With r2SCAN with spin–orbit coupling, we obtain for Ag6Cl5F (C2/m) a VB spin splitting of 0.00 meV, a VB spin-splitting coefficient α of 0.00 eV Å, a spin-splitting energy ΔE (CB) of 0.00 meV and a conduction band spin splitting parameter αc of 0.00 eV Å. Calculations on HgMg3O4 (Pmn21) with r²SCAN yield a n(Hg 5d) per atom summed over filled states of 9.9, a band center ε_5d − E_VBM of occupied Hg states of -4.85 eV, a n(O 2p) per atom summed over filled states of 5.4 and a band center ε_2p − E_VBM of occupied O states of -1.67 eV. Calculations on AgPd4Sb (C2/m) with r²SCAN yield a spectral reflectance R(λ) at 450 nm of 51 %, a spectral reflectance R(λ) at 550 nm of 58 %, a spectral reflectance R(λ) at 633 nm of 62 % and a spectral reflectance R(λ) at 650 nm of 63 %. Calculations on C4Hf3Ta (R-3m) with r²SCAN yield a reflection dip wavelength λ_dip of 720 nm and a dip reflectance of 32 %.